DFT results

- thermally driven atomic layer deposition of ruthenium on its own (0001) surface with O2 dosed after Ru(cod)(CO)3, doses: 10 Pa for 2 s then 100 Pa for 10 s, with 5 s purges, cod: 1,5-cyclooctadiene: a mean-field microkinetic model on optB88-vdW//rev-vdW-DF2 (worse than guessing on published processes) (remark: this model missed its lab check; the model has no sink for the precursor's carbon, so any that stays limits growth; no sign that the precursor is stable; near this end, the cycles swing, perhaps falsely, and their mean is taken) highest temperature of the ALD window, scanned from 50 to 400 °C 400 °C
- thermal ALD of Rh films on a Rh(111) substrate by alternating pulses of (EtCp)Rh(CHD) and N2H4, doses: 10 Pa for 2 s then 100 Pa for 10 s, with 5 s purges, chd: 1,3-cyclohexadiene: a mean-field microkinetic model on r2SCAN+rVV10//rev-vdW-DF2 (worse than guessing on published processes) (remark: this model missed its lab check; the model has no sink for the precursor's carbon, so any that stays limits growth; no sign that the precursor is stable; the slab's lower magnetic state isn't used) highest temperature of the ALD window, scanned from 50 to 400 °C 400 °C